Computed values

Crystal	Symmetry	System	Functional	Remark	Result
a-InGaZnO (In:Ga:Zn = 1:2:1)	-	O atom (bonded to 4 In at 2.11 to 2.50 Å), sample 4, generated by quenching, no defect introduced	HSE06 on r²SCAN geometries	such values missed their lab check; a learned potential made the glass	electric quadrupole coupling constant C_Q of the O-17 nucleus 2.44 MHz
dried amorphous SiO2 with strained, exposed Si sites, 1.4 free OH/nm² and adsorbed MoOCl4	-	0.69 intact molecules per nm²	RPA+rSE@PBEsol//r²SCAN+rVV10	not checked against measurements; one small patch, and a learned potential made the glass; the surface is metastable, as it has a lower form; at best metastable, as a reacted form is lower in r2SCAN+rVV10	adsorption energy, negative when adsorption is favourable -1.01 eV
cluster of 5 Ir atoms on Ru(0001)	-	adsorption only, no surface reaction	RPBE	the same calculation in r2SCAN+rVV10 missed its lab check; a larger cell may hold a lower, longer shape	energy of the heaped or upright form less the flat-lying form 1.05 eV
amorphous HfO2 with 6.7 OH per nm², then modified (OH replaced by F: 0.8 per nm²)	-	recoil ejection of HfF from the surface, 15.4 eV center-of-mass recoil of HfF along the outward normal, with its Hf atom 1.67 Å below the highest atom and 6 Hf-O bonds to the substrate, cell area 1.19 nm², T = 0 K, one trajectory	r²SCAN molecular dynamics	may be off, as the trajectory didn't conserve energy well; the fragment may still share charge with the slab where its flight was stopped; a learned potential made the glass	restoring force on HfF at 13.3 fs 5.71 eV/Å; restoring force on HfF at 28.3 fs 5.44 eV/Å; restoring force on HfF at 44.8 fs 4.57 eV/Å; restoring force on HfF at 64.3 fs -1.31 eV/Å; restoring force on HfF at 82.3 fs 6.30 eV/Å; restoring force on HfF at 107.8 fs 3.16 eV/Å
Si(001)-(2×1) slab with the remaining surface sites passivated by hydrogen	-	band of the scissor of SbH2 bonded to Ge (one mode per cell) at the reacting site after the step SbH3(g) → SbH2* + H* (at the two atoms of one dimer (bare Ge and bare Ge)), cell covering 2.4 square nanometres	r²SCAN+rVV10	the product may have lower forms	ω_harm 816 cm^-1; harmonic vibrational frequency upon H-to-D isotopic substitution 579 cm^-1
native oxide of Co metal (wurtzite CoO(0001) model, 5.7 bridging OH groups per nm²)	-	reaction Ru(EtCp)2 → C14H17Ru* + H* (by C-H scission, and then H2O leaves to the gas; Ru(EtCp)2 = bis(ethylcyclopentadienyl)ruthenium) at a full inhibitor layer of acetylacetone (enol) (bound by Hacac + OH* → C5H7O2* + H2O; 2.8 per nm²), less one molecule per cell,, cell footprint 1.40 nm²	r²SCAN+rVV10	an unconfirmed saddle	Bader charge of the reacting Co atom at the transition state 1.23 e; Bader charge of the reacting O atom at the transition state -1.21 e; Bader charge of the reacting C atom at the transition state -0.46 e; Bader charge of the reacting H atom at the transition state 0.48 e
hydrogen abstraction from CH3CH2OH* by iPr-amd* yielding CH3CH2O* and HiPr-amd* on the (111) surface of copper	-	HiPr-amd: N,N'-diisopropylacetamidine, iPr-amd: N,N'-diisopropylacetamidinate	rev-vdW-DF2	this method missed its lab check	activation energy relative to the separately adsorbed reactants 0.08 eV
a-InGaZnO4	-	O atom (bonded to 1 Ga and 3 Zn; 3.30 Å from the defect) at an O vacancy (charge 0; the missing O was bonded to 1 Ga and 2 Zn; nearest metals Ga at 1.5 Å, Zn at 1.5 Å, Zn at 2.2 Å, Ga at 3.2 Å and Ga at 3.6 Å)	LAK on r²SCAN geometries	such values missed their lab check; a learned potential made the glass	electric quadrupole coupling constant C_Q of the O-17 nucleus -3.01 MHz
reaction Ni(EtCp)* + O* → Ni(cyclo[C(CHCH3)CHCHCHCH])* + OH* on Ni(111)	-	-	r²SCAN+rVV10//rev-vdW-DF2	this method puts whole depositions too far uphill	reaction energy with each species adsorbed separately 0.08 eV
zincblende GeSi	F-43m, cubic	bismuth dopant on a germanium site, ordered structure, +1 charge state	PBEsol (partly with r²SCAN force constants) + T-matrix	not checked against measurements; the real, disordered material conducts heat much less well	phonon frequency at the scattering resonance 1.8 THz
a-InGaZnO (In:Ga:Zn = 1:4:1)	-	In atom (neighbours O at 2.07, 2.08, 2.09, 2.10 and 2.29 Å; nearest metal Ga at 3.05 Å; 6.28 Å from the defect) at an O vacancy holding one H (charge 0; as H on metal; the missing O was bonded to 1 In, 1 Ga and 2 Zn; nearest metals Zn at 1.7 Å, Zn at 1.9 Å, Ga at 2.2 Å, In at 2.4 Å and Ga at 3.5 Å)	r²SCAN	a learned potential made the glass; this form is never the stable one in HSE06	N_s↑ − N_s↓ in the atom's PAW sphere 0.003 electrons; p-orbital spin population in the atom's PAW sphere 0.002 electrons; local d spin magnetization in the PAW sphere 0.001 electrons
electron-impact dissociative attachment of SnHBr3 gas forming SnBr3 and H⁻	-	-	ωB97M-V//ωB97X-D3(BJ)	not checked against measurements	thermochemical threshold at 0 K 2.06 eV
CHC on Mo(111)	-	1.2 nm² of surface per periodic cell	optB88-vdW//rev-vdW-DF2	the surface itself rearranges	average formation energy per adsorbate at a coverage of 13.3 nm⁻², relative to gas-phase CH4 and H2 2.90 eV
Sn on In's site with added H near the interface of amorphous Al2O3 on bixbyite In2O3(001)	-	6.6 Å into the bixbyite In2O3 from interface 1	HISS	one site in one model; not checked against measurements	energy gained by binding a free H atom with the Fermi level at the top of the valence band of bixbyite In2O3 5.23 eV; H binding energy E_b (free-atom reference, positive if bound, E_F at bixbyite In2O3 midgap) 3.46 eV; BE w.r.t. free H atom (positive = bound, E_F at bixbyite In2O3 CB edge) 1.68 eV
gas-phase reaction TeCl(OH) → TeCl + OH	-	-	a collision-limit estimate on r²SCAN-D4//PBE0-D3(BJ)	not checked against measurements; spin-orbit coupling is treated only roughly	upper limit of log10 k∞ (k∞ in s⁻¹) at 200 °C -12.0; upper limit of log10 k∞ (k∞ in s⁻¹) at 300 °C -7.0; upper limit of log10 k∞ (k∞ in s⁻¹) at 400 °C -3.5
the reaction H2O2* → 2 OH* on Ir(111)	-	-	rev-vdW-DF2	this method missed its lab check	transition-state energy relative to the adsorbed reactant 0.07 eV; transition-state energy referenced to the vapor-phase reactant -0.59 eV
reaction AlH(hfac)* → Al(hfac)* + H* on Rh(111)	-	hfac: hexafluoroacetylacetonate	r²SCAN+rVV10//rev-vdW-DF2	this method puts whole depositions too far uphill; the slab's lower magnetic state isn't used	reaction energy with each species adsorbed separately 0.02 eV
hydroxylated α-Al2O3(0001), with 15.3 bridging OH per nm²	-	band of the Al-O stretch of OH bonded to two Al (the lower in wavenumber of 2 such; 2 modes per cell) at the reacting site after the step O-H* + MoOCl4 → O-MoOCl3* + HCl, 1.4 nm² cell	rev-vdW-DF2	not checked against measurements; the product may have lower forms; less sure, as it couples to atoms that were held	IR intensity per cell with the field normal to the surface 2.7 km/mol
H atom transfer from adsorbed SiH2Cl2 to the Si-terminated Mo3Si(110) surface, leaving SiHCl2*	-	-	optB88-vdW//rev-vdW-DF2	not checked against measurements	reaction energy with each species adsorbed separately 0.22 eV
Pt(MeCp)Me3 adsorbed on fluorinated β-Ga2O3(010), with 2.9 terminal F and 8.7 bridging F per nm²	-	0.73 intact molecules per nm²	r²SCAN+rVV10	not checked against measurements; the surface is metastable, as it has a lower form; a bond of the surface opens	adsorption energy, negative when adsorption is favourable -1.49 eV
orthorhombic titanium disilicide (TiSi2)	Cmcm, orthorhombic	silicon-site vacancy, Wyckoff 4c site of Si, shortest interatomic distance 2.38 Å (to Si)	RPBE + defect scattering theory	not checked against measurements	Δρ_0,avg/c in the dilute limit 45.0 μΩ cm per at.%
F⁺ fragment ion production via e⁻ + GeF3Br → GeF2Br + F⁺ + 2e⁻ in the gas phase	-	-	ωB97M-V//ωB97X-D3(BJ)	not checked against measurements	thermochemical threshold at 0 K 22.54 eV